When gaseous HfCl3(hmds) (name: (bis(trimethylsilyl)amido)trichlorohafnium) is calculated with ωB97M-V//ωB97X-D3(BJ), the positive-ion energy change on relaxing from the neutral's geometry is -0.59 eV and the ΔE_relax (anion, neutral geometry → anion geometry) is -0.74 eV.
We ran ωB97M-V//ωB97X-D3(BJ) on gaseous ScCp2(SiH3) (name: bis(cyclopentadienyl)(silyl)scandium) and found that its energy change of the cation on relaxation from the neutral geometry (with rearrangement) is -0.68 eV and its ΔE_relax (anion, neutral geometry → anion geometry) is -0.19 eV.